1. trigonal ordered Cd0.5Hg0.5Se (P3m1), (11-20) slab, 8.7 Å film: DFT-PBEsol mean distance to the nearest neighbour 2.590 Å, distance between the film's outermost nuclei 6.915 Å, shortest distance between two atoms 2.563 Å
2. trigonal Al2NP (P3m1), (11-20) slab, 5.2 Å film: DFT-PBE mean distance to the nearest neighbour 1.975 Å, distance between the film's outermost nuclei 4.352 Å, shortest distance between two atoms 1.815 Å